Calculated properties

We ran transition-state theory on rev-vdW-DF2//r²SCAN+rVV10 (no better than guessing on published processes) on the initial uptake of bis(cyclopentadienyl)cobalt with no inhibitor on bare Mo(110) versus amorphous SiO2 with 4.1 OH per nm² (precursor at 10 Pa) (remark: this method missed its lab check on sticking probabilities; first steps on ideal surfaces, not a film's selectivity; one patch of a glass that a learned potential made; the slab has a lower form; this approach missed its lab check on selectivity; uptake on Mo(110) may be too high) and found that its log10 uptake rate on Mo(110) minus log10 uptake rate on SiO2 at 150 °C is 11.5, its log10 uptake rate on Mo(110) minus log10 uptake rate on SiO2 at 250 °C is 9.1 and its log10 uptake rate on Mo(110) minus log10 uptake rate on SiO2 at 350 °C is 7.5.
When the reaction O-H* + MoOCl4 → O-MoCl4(OH)* on hydroxylated rutile SnO2(110), with 4.7 terminal OH and 4.7 bridging OH per nm² (1.29 nm² cell, gas at 10 Pa) is calculated with transition-state theory on HSE06-D3(BJ)//r²SCAN+rVV10 (remark: r2SCAN+rVV10 missed its lab check on sticking probabilities; a lower, reacted state exists; includes a surface proton's move; other bonds change too; sensitive to the slab's thickness; the saddle may be that of another motion; with estimated vibrations), the common logarithm of the forward reaction rate coefficient (per second, from the adsorbed state) at 250 °C is 3.3.
When Si2Cl6 adsorbed on a full inhibitor layer of butanethiol (bound by BuSH → C4H9S* + ½ H2; 5.6 per nm²), less one molecule per cell, on clean TiN (100) facet (1.78 nm² cell) is calculated with optB88-vdW//r²SCAN+rVV10 (remark: not checked against measurements; the reference layer relaxed to a lower form), the energy of molecular adsorption, with negative values meaning bound is -0.62 eV.
We ran r²SCAN+rVV10 on triethylaluminium adsorbed on a full inhibitor layer of butanethiol (bound by BuSH → C4H9S* + ½ H2; 5.7 per nm²) on bare Ru(0001) (1.57 nm² cell) (remark: not checked against measurements) and found that its energy of molecular adsorption, with negative values meaning bound is -0.55 eV.
We ran transition-state theory on rev-vdW-DF2//r²SCAN+rVV10 on the reaction MoO2(acac)* + H2 → MoHO2* + Hacac on amorphous WO3 with 4.1 OH per nm² (a model of tungsten's native oxide), carrying the product of MoO2(acac)2 → MoO2(acac)* + acac* (1.46 nm² cell, gas at 10 Pa) (remark: not checked against measurements; one patch of a glass that a learned potential made; the precursor's own reaction is doubtful) and found that its Arrhenius activation energy referenced to the adsorbed state at 250 °C is 1.08 eV, its common logarithm of the forward reaction rate coefficient (per second, from the adsorbed state) at 250 °C is -0.3, its log10(k_−1/s⁻¹) for the reverse step at 250 °C is 12.2 and its log10 of the reaction probability at 250 °C is -13.0.
We ran transition-state theory on r²SCAN+rVV10 (no better than guessing on published processes) on the initial uptake of MoF6 with no inhibitor on bare Mo(110) versus hydroxylated rutile SnO2(110), with 4.7 terminal OH and 4.7 bridging OH per nm² (precursor at 10 Pa) (remark: this method missed its lab check on sticking probabilities; first steps on ideal surfaces, not a film's selectivity; this approach missed its lab check on selectivity; uptake on Mo(110) may be too high) and found that its log10 uptake rate on Mo(110) minus log10 uptake rate on SnO2 at 250 °C is 0.2, its log10 uptake rate on Mo(110) minus log10 uptake rate on SnO2 at 400 °C is 0.9 and its log10 uptake rate on Mo(110) minus log10 uptake rate on SnO2 at 550 °C is 1.5.
When the reaction O-[C6H11]* + MoCl5 → O-MoCl4* + [C6H11]Cl* at a full inhibitor layer of 3-hexyne (bound by hexyne + H* → C6H11*; 2.8 per nm²) on wurtzite CoO(0001) with 5.7 bridging OH per nm² (a model of native cobalt oxide) (1.40 nm² cell) is calculated with r²SCAN+rVV10 (remark: not checked against measurements; a product has no bond to the surface, and might desorb; a surface atom is drawn up, over an unknown barrier; other bonds change too), the reaction energy from the separated reactants to the adsorbed products is -1.25 eV.
We ran transition-state theory on r²SCAN+rVV10 on dichlorobis(cyclopentadienyl)hafnium adsorbed on model Ru native oxide: disordered RuO2 overlayer on Ru(0001), 3.8 OH per nm² (1.57 nm² cell) (remark: not checked against measurements; includes a rearrangement of the surface; one patch of a glass that a learned potential made) and found that its Arrhenius parameter E_a of molecular desorption at 250 °C is 1.42 eV, its log10(ν_des / s⁻¹) for desorption of the intact molecule at 250 °C is 18.2, its log10(k_des/s⁻¹) for molecular desorption at 150 °C is 1.3, its log10(k_des/s⁻¹) for molecular desorption at 250 °C is 4.5, its log10(k_des/s⁻¹) for molecular desorption at 350 °C is 6.7 and its log10(k_des/s⁻¹) for molecular desorption at 450 °C is 8.3.
We ran transition-state theory on r²SCAN+rVV10 on tricarbonyl(trimethylenemethane)ruthenium adsorbed on a full inhibitor layer of aniline (bound by aniline + OH* → C6H6N* + H2O; 2.7 per nm²), less one molecule per cell, on Mo native oxide, modeled as a-MoO3 with 4.1 OH/nm² (1.46 nm² cell) (remark: not checked against measurements; one patch of a glass that a learned potential made; with estimated vibrations) and found that its Arrhenius parameter E_a of molecular desorption at 250 °C is 0.88 eV, its log10(ν_des / s⁻¹) for desorption of the intact molecule at 250 °C is 17.6, its log10(k_des/s⁻¹) for molecular desorption at 150 °C is 7.0, its log10(k_des/s⁻¹) for molecular desorption at 250 °C is 9.1 and its log10(k_des/s⁻¹) for molecular desorption at 350 °C is 10.4.
When MoOCl4 adsorbed on amino-functionalized HfO2(001) (monoclinic phase, μ-NH2 coverage 3.8/nm², μ-OH coverage 3.8/nm²) (1.06 nm² cell) is calculated with HSE06-D3(BJ)//r²SCAN+rVV10 (remark: not checked against measurements; the slab has a lower form), the energy of molecular adsorption, with negative values meaning bound is -1.54 eV.
When the reaction MoO2Cl2 → MoO2Cl* + Cl* at a full inhibitor layer of (dimethylamino)trimethylsilane (bound by SiMe3(NMe2) → SiC5H14N* + ½ H2; 1.9 per nm²) on clean Cu(110) (1.08 nm² cell, gas at 10 Pa) is calculated with transition-state theory on rev-vdW-DF2//r²SCAN+rVV10 (remark: not checked against measurements; from a constrained structure, not a true saddle; the product can fall back, so it assumes a further step that takes 1 s; the top may be a constrained point on the way into the layer; with estimated vibrations), the log10(net TOF / s⁻¹) at 250 °C, without competing reactions is -2.6, the log10(net TOF / s⁻¹) at 400 °C, without competing reactions is -3.2 and the log10(net TOF / s⁻¹) at 550 °C, without competing reactions is -5.0.
When the reaction Si-H* + RuCp2 → Si-Ru(C5H5)* + CpH (with further changes of bonds; RuCp2 = bis(cyclopentadienyl)ruthenium) on Si0.5Ge0.5(100)-(2×1) with the dangling bond of each dimer atom saturated by one H (1.22 nm² cell, gas at 10 Pa) is calculated with transition-state theory on optB88-vdW//r²SCAN+rVV10 (remark: r2SCAN+rVV10 missed its lab check on sticking probabilities; one random arrangement of the alloy; other bonds change too), the log10(net TOF / s⁻¹) at 150 °C, without competing reactions is -11.8, the log10(net TOF / s⁻¹) at 250 °C, without competing reactions is -9.5, the log10(net TOF / s⁻¹) at 350 °C, without competing reactions is -7.9 and the log10(net TOF / s⁻¹) at 450 °C, without competing reactions is -6.7.